Calculated properties

r2SCAN+rVV10 predicts that NiAl₂Se₄ (P3̄m1, no. 164) has a magnetic moment per atom of 0.00 μ_B/atom.